We ran DD-r2SCAN on C on O's site next to Sn on Hf's site in monoclinic HfO2 [P21/c] (on the O site with 3 Hf neighbours at a mean 2.08 Å, net spin 0 μB at charge +2 and 1 μB at charge +1, in a metastable form at charge +2) (remark: a lower electronic state was found; one charge is never the lowest (negative U); the host also self-traps holes; such values missed their lab check) and found that its spectral width of the emission at T = 0 K (h⁺ capture, initial q = +1) is 0.54 eV. When a complex of scandium replacing aluminum and the aluminum vacancy in wurtzite AlN [P63mc] (total magnetic moment 3 μB for q = 0 and 2 μB for q = -1) is calculated with DD-r2SCAN (remark: the spin is unsure; such values missed their lab check), the photoluminescence linewidth at 0 K for recombination of a conduction-band electron with the defect in charge state 0 is 0.50 eV and the spectral width of the emission at T = 0 K (h⁺ capture, initial q = -1) is 0.40 eV.